Calculated properties

La3TiAs5 (space group P63/mcm) was studied in DFT-r2SCAN (remark: In frozen waves, with the same functional and other k-points, the mode nearest to the one at 42i cm⁻¹ lies at 66i, so that frequency is doubtful; In frozen waves, with the same functional and other k-points, the mode nearest to the one at 71 cm⁻¹ lies at 82, so that frequency is doubtful), where its bulk modulus equals 74 GPa. Within DFT-r2SCAN, hexagonal VBaSe3 is found to have a bulk modulus of 45 GPa.